First-principles data

Formula, System, Functional, Remark, Result
OH* dissociation to H* and O* on the Ir(100) surface, -, harmonic transition-state theory on rev-vdW-DF2, this method missed its lab check on barriers, "lg(k_fwd/s⁻¹) at 200 °C 6.2; lg(k_fwd/s⁻¹) at 300 °C 7.4; lg(k_fwd/s⁻¹) at 400 °C 8.3; log10 of the reverse rate constant in s⁻¹ at 300 °C, per site at unit coverages 6.5"
dissociation of adsorbed O3 into adsorbed O2 and O on PF3-precovered Ru(0001) (2.9 PF3 per nm²), periodic surface cell of 1.02 square nanometres, harmonic transition-state theory on r²SCAN+rVV10//rev-vdW-DF2, "the same calculation in rev-vdW-DF2 missed its lab check on clean surfaces' barriers; an adsorbed state may be short-lived; only a state on top of the layer, and a chemisorbed one may have been missed; it may split as it lands; no saddle was found on the path", lg(k_fwd/s⁻¹) at 200 °C 12.7; lg(k_fwd/s⁻¹) at 300 °C 12.9; lg(k_fwd/s⁻¹) at 400 °C 13.0
the reaction Mo(CH2CHCH2)Cp(CO)* → Mo(CH2CHCH2)(Cp)* + CO* on Mo(321), -, harmonic transition-state theory on RPBE//rev-vdW-DF2, "an adsorbate's ring lies on the surface, and has nearly left its metal; the barrier may be too low, as DFT didn't follow the whole path", lg(k_fwd/s⁻¹) at 200 °C 6.2; lg(k_fwd/s⁻¹) at 300 °C 7.4; lg(k_fwd/s⁻¹) at 400 °C 8.3
reaction Rh(MeCp)(chd)* → Rh(cyclo[C(CH2)CHCHCHCH])(chd)* + H* on Rh(211) precovered with 7.9 NH per nm², "1.78 nm² cell, chd: 1,3-cyclohexadiene", harmonic transition-state theory on RPBE//rev-vdW-DF2, "may be too fast, as any rise to the separated fragments isn't counted; the reactant is unbound in this method, so this means little", lg(k_fwd/s⁻¹) at 200 °C -8.3; lg(k_fwd/s⁻¹) at 300 °C -4.9; lg(k_fwd/s⁻¹) at 400 °C -2.4